Simulation summary

rev-vdW-DF2 predicts that Au substitutional at the W site of freestanding single-layer 2H-WS$_{2}$ (remark: such values missed their lab check) has a (+/0) level relative to the valence band maximum of 0.35 eV, a (+/0) level's depth below the conduction band minimum of 1.52 eV, an ε(+1/0) − E$_{vac}$ of -5.58 eV, a (0/−) level relative to the valence band maximum of 1.22 eV, a (0/−) level's depth below the conduction band minimum of 0.64 eV and an ε(0/-1) − E$_{vac}$ of -4.71 eV.